Calculated properties

Crystal	Functional	Remark	Reaction enthalpy at 298 K [kJ/mol]
gas-phase reaction SiMe3(NHSiMe3) + H2O → SiMe3(OH) + SiMe3(NH2)	ωB97M(2)//PBE0-D3(BJ)	not checked against measurements	-29.4